Calculated properties

With HSE06 on r²SCAN geometries, we obtain for an O atom (bonded to 3 Ga; 3.05 Å from the defect) at an O vacancy holding one H (charge +1; as H on metal; the missing O was bonded to 4 Ga; nearest metals Ga at 1.9 Å, Ga at 2.2 Å, Ga at 2.3 Å, Ga at 2.5 Å and Ga at 3.3 Å) in amorphous InGaO_x (In/Ga = 1/5) (remark: such values missed their lab check; a learned potential made the glass; the sign means little, as η is near 1) an oxygen-17 quadrupolar coupling C_Q of -5.22 MHz.
With HSE06 on r²SCAN geometries, we obtain for an O atom (bonded to 3 Ga; 3.03 Å from the defect) at interstitial H (charge -1; as H on metal; nearest metals Ga at 1.6 Å, Ga at 2.3 Å, Ga at 2.6 Å, Ga at 3.0 Å and Ga at 3.2 Å) in amorphous GaZnO_x (Ga/Zn = 5/1) (remark: such values missed their lab check; a learned potential made the glass; usually not the lowest form at this charge) an oxygen-17 quadrupolar coupling C_Q of 5.82 MHz.
With r²SCAN, we obtain for an O atom (bonded to 1 In and 2 Ga at 1.88 to 2.11 Å) in amorphous InGaO_x (In/Ga = 2/1) (quenched, defect-free, sample ID 6) (remark: such values missed their lab check; a learned potential made the glass) an oxygen-17 quadrupolar coupling C_Q of 5.29 MHz and an electric-field-gradient (EFG) asymmetry η of 0.68.